DFT results

AM05 gives NbMoRuCo (No. 216) (-1.2% uniaxial strain along [111]) a magnetic moment of 0.14 Bohr magnetons per atom.
PET-MAD-S 1.6 (machine-learned potential) predicts that Mo2As3 (No. 12) (-0.8% biaxial strain in the (001) plane) has a strain energy per atom of 1.524 meV per atom and a mean in-plane stress σ_∥ (positive = tensile) of -1.720 GPa.